DFT results

C_Si defect 2.1 Å beneath the Sc-terminated (010) surface of ScSi, axes c < a < b / BEEF-vdW on rescaled rev-vdW-DF2 geometries (remark: the same calculation in rev-vdW-DF2 missed its lab check on pure metals; reference state: run without spin, though it may be magnetic) / ΔE_seg (this site minus the equivalent site at 5.4 Å depth) 0.04 eV
cubic Cu (space group Fm-3m, no. 225), silver on a copper site at a coherent twin boundary (CTB) on (111) / PBEsol on r2SCAN geometries (remark: not checked against measurements) / segregation energy at the site closest to the fault plane (negative = bound) -0.011 eV
cubic Ge (space group Fd-3m, no. 227), bismuth on a germanium site at a coherent twin boundary (CTB) on (111), net charge 0, dopant plus its carrier, as at high doping levels / PBEsol on rescaled r2SCAN geometries (VASP) (remark: not checked against measurements) / segregation energy at the site closest to the fault plane (negative = bound) -0.072 eV
Ti in place of one Co atom 0.9 Å below the Co/Si-terminated CoSi(100) surface / rev-vdW-DF2 (remark: this method missed its lab check on pure metals) / ΔE_seg (this site minus the equivalent site at 4.3 Å depth) -1.36 eV
cubic ZnSe (space group F-43m, no. 216), Zn-site Na at the (111) ISF, net charge -1 e / PBEsol on r2SCAN geometries (remark: not checked against measurements) / dopant segregation energy at the site closest to the fault plane, taken from the side of the polar fault with the lower dopant energy, negative values meaning segregation is favored -0.043 eV
Si in place of one Rh atom 0.5 Å below the Si-terminated MnP-type RhSi(011) surface, b < a < c setting, Si relaxes off-site / BEEF-vdW on rescaled rev-vdW-DF2 geometries (remark: the same calculation in rev-vdW-DF2 missed its lab check on pure metals; reference state: a whole plane shifted sideways, so it may depend on the slab's size) / ΔE_seg (this site minus the equivalent site at 3.3 Å depth) -0.49 eV
cubic Ru (space group Fm-3m, no. 225), lithium on a ruthenium site at a coherent twin boundary (CTB) on (111) / r2SCAN (remark: not checked against measurements; the reference site may not be converged) / segregation energy at the site closest to the fault plane (negative = bound) -0.008 eV / segregation energy at the lowest-energy site near the fault (negative = bound) -0.130 eV
cubic Mo (space group Im-3m, no. 229), Cu substituting for Mo at the unstable stacking fault for 1/2[11-1] slip on (112) / RPBE on r2SCAN geometries (remark: not checked against measurements) / segregation energy at the site closest to the fault plane (negative = bound) -0.724 eV
N in place of one Ti atom 2.2 Å below the TiN(100) surface, N moves off-site on relaxation / rev-vdW-DF2 (remark: this method missed its lab check on pure metals; reference state: run without spin, though it may be magnetic) / ΔE_seg (this site minus the equivalent site at 4.2 Å depth) -2.50 eV
hexagonal Os (space group P6_3/mmc, no. 194), Pd_Os at the (0001) I2 stacking fault / r2SCAN (remark: not checked against measurements; the reference site may not be converged) / segregation energy at the site closest to the fault plane (negative = bound) -0.525 eV
Si-terminated IrSi(011) slab with one As atom substituted for Si in its uppermost atomic plane, lattice constants ordered b < a < c / r2SCAN+rVV10 on rescaled rev-vdW-DF2 geometries (remark: the same calculation in rev-vdW-DF2 missed its lab check on pure metals; reference state: a whole plane shifted sideways, so it may depend on the slab's size) / ΔE_seg (this site minus the equivalent site at 4.5 Å depth) -0.94 eV
RuAl (space group Pm-3m), Ti on Al's site at the antiphase boundary on (112), with a shift of 1/2[11-1], after sliding sideways from the ideal structure / RPBE on r2SCAN geometries (remark: not checked against measurements) / segregation energy at the site closest to the fault plane (negative = bound) 0.062 eV
Pt (space group Fm-3m), interstitial N at the coherent twin boundary on (111) / r2SCAN (remark: not checked against measurements) / segregation energy at the lowest-energy site in the fault (negative = bound) -0.202 eV
cubic Ir (space group Fm-3m, no. 225), zinc on an iridium site at a coherent twin boundary (CTB) on (111) / PBEsol on r2SCAN geometries (remark: not checked against measurements) / segregation energy at the site closest to the fault plane (negative = bound) -0.176 eV
Sb_Ni in NiSi(111) (Ni/Si-terminated, site depth 0.5 Å), lattice constants ordered b < a < c / r2SCAN+rVV10 on rescaled rev-vdW-DF2 geometries (remark: the same calculation in rev-vdW-DF2 missed its lab check on pure metals; a host atom moved far off its site; metastable, as the impurity lies lower away from the site; reference state: metastable, as a structure with a displaced host atom lies over 1 eV lower) / ΔE_seg (this site minus the equivalent site at 4.0 Å depth) -3.66 eV
cubic GaAs (space group F-43m, no. 216), P substituting for As at an extrinsic stacking fault (ESF) on (111), net charge 0 e / r2SCAN (VASP) (remark: not checked against measurements) / segregation energy at the site closest to the fault plane (negative = bound) -0.001 eV